a free-standing (100) film of 6 cation layers cut from monoclinic (P21/c) HfO2, with 2 H2O taken up on each face per 27 Å² cell by r2SCAN+rVV10 (remark: not checked against measurements) => ⟨q_Bader⟩ of cations in cation layer 1 (surface layer = 1, average of both faces) 2.67 e, ⟨q_Bader⟩ of cations in cation layer 2 (surface layer = 1, average of both faces) 2.66 e, ⟨q_Bader⟩ of cations in cation layer 3 (surface layer = 1, average of both faces) 2.65 e
unsupported 8-cation-layer (101) slab cleaved from ferroelectric o-Hf0.5Zr0.5O2 (Pca21), both faces modified, each with 1 × (2 F replacing one O) per 37 Å² cell, Hf and Zr occupying alternate planes, polar along c by r2SCAN+rVV10 (remark: not checked against measurements; it may have no barrier to the lower form; only metastable) => mean Bader charge of the cations in cation layer 1 from the face the polarization points toward 2.66 e, mean Bader charge of the cations in cation layer 2 from the face the polarization points toward 2.66 e, mean Bader charge of the cations in cation layer 3 from the face the polarization points toward 2.67 e, mean Bader charge of the cations in cation layer 4 from the face the polarization points toward 2.67 e, mean Bader charge of the cations in cation layer 5 from the face the polarization points toward 2.67 e, mean Bader charge of the cations in cation layer 6 from the face the polarization points toward 2.68 e
free-standing (010) slab of monoclinic (P21/c) ZrO2 with 2 cation layers, clean surface by r2SCAN+rVV10 (remark: not checked against measurements; it may have no barrier to the lower form; only metastable) => mean Bader charge of the cations in cation layer 1 from the higher-vacuum-level face 2.59 e, mean Bader charge of the cations in cation layer 2 from the higher-vacuum-level face 2.56 e